Computed values

rock-salt manganese(II) selenide(210) surface, MnSe termination above MnSe, from the bulk band edges; DFT-HSE06; E_vac − E_VBM: 5.09 eV
CrVO4-type TiPO4 [Cmcm], (110) surface, ending in P over O, from the bulk band edges; DFT-HSE06; conduction band minimum below the vacuum level: 3.50 eV
Na2CuV2O4F6·2H2O [P21/c], (21-1) surface, ending in O2F2 over OFH; DFT-r2SCAN; surface energy σ: 0.32 J m⁻²
La4Ga2O9 cuspidine(011) surface, O termination above O and 2 Ga, from the bulk band edges; DFT-r2SCAN; E_vac − E_VBM: 5.73 eV
lithium aluminum chloride (LiAlCl4) [#14], (100)-oriented surface, Cl termination above Li, from the bulk band edges; DFT-HSE06; conduction band minimum below the vacuum level: 1.79 eV
SrZr(PO4)2 [#2], H_i, at the defect's most favorable μ limit; r²SCAN with HSE06 band edges; defect formation energy E^f for a mid-gap Fermi level: 1.00 eV
B2 TmZn(110) surface, TmZn termination above TmZn; DFT-r2SCAN; E_vac − E_F: 3.76 eV
ordered ZnSn0.5Ge0.5N2(110) surface [#31], Sn termination above N; DFT-r2SCAN; energy of occupied surface states above the valence band maximum: 0.15 eV; bulk CBM minus lowest unoccupied surface-state energy: 0.19 eV; isotropic surface stress f (tensile positive): -0.5 N/m
BiCuOSe [P4/nmm], Cu vacancy; DFT-HSE06; acceptor level (-/0) above E_v: 0.00 eV; acceptor level (-/0) below E_c: 1.13 eV
CaRu2Ge2 [#139], dilute B_Ge; DFT-r2SCAN; ΔH_soln (at solute saturation): 0.44 eV; volume change ΔV: -4.5 Å³ per solute atom
ZrSe1.125S1.875 [P21/m], random alloy; DFT-HSE06; calculated band gap including spin-orbit coupling: 1.65 eV; calculated minimum direct band gap: 1.76 eV; calculated band-gap bowing: 0.34 eV
Ca2LaAg2Al7(0001) surface [#166], a half-occupied layer of Al termination above Ca; DFT-r2SCAN; E_vac − E_F: 2.94 eV
β-silicon nitride, diffusion of interstitial Mg, 2+ charge state; DFT-r2SCAN; migration energy barrier along the [0 0 1] direction: 0.10 eV
Nb3In0.75Bi0.25 [Pm-3n], random alloy; DFT-r2SCAN; enthalpy of formation: -0.05 eV/atom
Cs9GaO4(110) surface [#140], 2 Cs termination above Cs; r²SCAN+rVV10; E_vac − E_F: 1.97 eV
cristobalite-like GeSe2 [I-42d], V on Ge's site; r²SCAN+rVV10 with HSE06 band edges; donor level (0/+) above E_v: 0.40 eV; donor level (0/+) below E_c: 1.97 eV; acceptor level (-/0) above E_v: 1.31 eV; acceptor level (-/0) below E_c: 1.06 eV; double acceptor level (2-/-) above E_v: 2.33 eV; double acceptor level (2-/-) below E_c: 0.04 eV